Computed values

With HSE06 on r2SCAN geometries, we obtain for an O atom (bonded to 3 Ga; 1.86 Å from the defect) at interstitial H (charge +1; as a hydroxyl; nearest metals Ga at 2.5 Å, Ga at 2.5 Å, Ga at 2.7 Å, Ga at 2.9 Å and Ga at 3.1 Å) in amorphous Ga<sub>2</sub>O<sub>3</sub> (remark: such values missed their lab check; a learned potential made the glass; the sign means little, as η is near 1) a ¹⁷O quadrupole coupling C_Q (eQV_zz/h) of -2.67 MHz. Calculations on an O atom (bonded to 3 Ga; to 1 In and 3 Ga without the defect; 2.57 Å from the defect) at interstitial H (charge -1; as H on metal; nearest metals In at 1.8 Å, In at 2.0 Å, Ga at 2.7 Å, Ga at 2.9 Å and Ga at 3.0 Å) in amorphous In-Ga-O with In:Ga = 1:2 with DFT (r2SCAN) (remark: such values missed their lab check; a learned potential made the glass; usually not the lowest form at this charge) yield a ¹⁷O quadrupole coupling C_Q (eQV_zz/h) of 3.84 MHz and a quadrupolar asymmetry of 0.36. Calculations on an O atom (bonded to 4 Zn at 1.94 to 2.05 Å) in amorphous In-Zn-O with In:Zn = 1:5 (defect-free, quenched sample 4) with LAK on r2SCAN geometries (remark: such values missed their lab check; a learned potential made the glass) yield a ¹⁷O quadrupole coupling C_Q (eQV_zz/h) of 4.09 MHz. Calculations on an O atom (bonded to 2 In and 2 Zn; 3.42 Å from the defect) at an O vacancy holding one H (charge +1; as H on metal; the missing O was bonded to 3 In; nearest metals In at 2.0 Å, In at 2.3 Å, In at 2.4 Å, In at 3.1 Å and In at 3.2 Å) in amorphous In-Zn oxide (In:Zn = 2:1) with DFT (r2SCAN) (remark: such values missed their lab check; a learned potential made the glass; the structure isn't a minimum in HSE06) yield a ¹⁷O quadrupole coupling C_Q (eQV_zz/h) of -1.90 MHz and a quadrupolar asymmetry of 0.82.